compound, space group, system, method, remark, result, measured
BeO, P42/mnm, "Rh substituting for Be, 1 in 16", WC, -, total magnetization of the cell 3 Bohr magnetons; largest local magnetic moment (spin contribution) 2.054 Bohr magnetons, -
YbTl3, -, "(111)-oriented slab, ~8 Å thick", HSEsol, doubtful, density of states within about 0.2 eV of the Fermi energy 0.498 states/eV per atom, -
BaSrCd4, F-43m, -, HSE, -, calculated band gap 0.00 eV, -
ZrCoNiSn, "F-43m, cubic", -, MACE-MPA-0 (machine-learned potential), -, mean atomic volume 15.5 Å^3/atom, -
MnPt5P, "P4/mmm, tetragonal", "neutral manganese vacancy, 28-atom supercell", GGA-PBEsol, -, density of states within about 0.4 eV of the Fermi energy 0.591 states/eV per atom; spin polarization near EF 29.64 %; total magnetization of the cell 12.49 Bohr magnetons; largest local magnetic moment (spin contribution) 3.868 Bohr magnetons, -
clinopyroxene CaZnGe2O6, C2/c, "(001) surface, 7.9 Å film", EV93, -, calculated band gap 3.02 eV, -
Ti4SnBiN2, "P-6m2, hexagonal", "(11-20) slab, d_slab = 4.8 Å", GGA-PBEsol, -, density of states within about 0.2 eV of the Fermi energy 0.718 states/eV per atom, -
beta-Ca3N2, -, "zinc-on-calcium substitution, 1/18 substitution", GGA-PBEsol, -, calculated largest eigenvalue gap in the neighborhood of the Fermi level 0.864 eV; calculated occupied-unoccupied gap 0.864 eV, "undoped Ca3N2 (α, anti-bixbyite, Ia-3): band gap 1.55 eV"
Na2YTlBr6, "R3, rhombohedral", -, DD-RSH-CAM, -, calculated largest eigenvalue gap in the neighborhood of the Fermi level 6.427 eV; calculated occupied-unoccupied gap 6.427 eV, -
MgZr2, C2/m, "(10-11) surface, 5.5 Å film", SevenNet-l3i5 (machine-learned potential), doubtful, E_surf 0.80 J/m², -
WMoS3Se, P2/m, "sheet, 1 layer", HSE06+D3, -, electron effective mass m* 0.38 mₑ, -
InAlS3, "Cmc21, orthorhombic", -, rVV10, -, bulk modulus 40 GPa, -
Mo2Se3Te, "C2/m, monoclinic", "two-dimensional structure, 2-layer slab", HSE06+D3, -, valence band maximum below the vacuum level 5.04 eV, -
Pb3Cd3S5Se, "P1, triclinic", "neutral lead-on-sulfur antisite defect (site 3 of 5), 24-atom supercell", HSE, -, calculated largest eigenvalue gap in the neighborhood of the Fermi level 0.564 eV; calculated occupied-unoccupied gap 0.000 eV, -
Nb2CSe2, P-3m1, "sheet, 2 layers", r2SCAN+D3(BJ), -, average nearest-neighbor distance 2.391 Å; out-of-plane distance between the outermost atoms 14.94 Å; mean spacing of neighbouring layers 9.043 Å, -
Ca3Pt2Ga9, "C2/m, monoclinic", -, r²SCAN, -, density of states within about 0.4 eV of the Fermi energy 0.297 states/eV per atom, -